Calculations on Al diffusion along the coincidence interface of Rh(111) with β-Si3N4(0001) (matched at 25:3 surface cells, rotated by 30°, Si3N4 strained by 2% and 2%) with RPBE (remark: the same calculation in r2SCAN missed its lab check; an idealized interface) yield a segregation energy from its most stable site in bulk Rh (negative if bound) of -0.35 eV.